First-principles data

Formula & Case & Theory & Remark & A_iso(¹¹⁵In) [MHz] & Principal value of A(¹¹⁵In) with the smallest magnitude [MHz] & Principal ¹¹⁵In hyperfine coupling constant of intermediate magnitude [MHz] & Largest-magnitude eigenvalue of the In-115 hyperfine matrix [MHz] \\
\hline
amorphous InGaZnO4 generated with a cooling rate of 270 K/ps & In atom (neighbours O at 2.04, 2.25 and 2.36 Å; H at 1.92 Å; nearest metal In at 3.30 Å; 1.8 Å from the defect) with the most spin in its sphere at an O vacancy holding one H (charge 0; as H on metal; the missing O was bonded to 2 In and 1 Zn; nearest metals In at 1.8 Å, In at 2.0 Å, In at 2.6 Å, Ga at 3.2 Å and Ga at 3.3 Å) & r²SCAN & not checked against measurements; a learned potential made the glass; this method's Ga and In couplings were 30 to 70% too small in two measured radicals; the isotropic part lacks core polarization; this form is never the stable one in HSE06 & 4224 & 4128 & 4131 & 4415 \\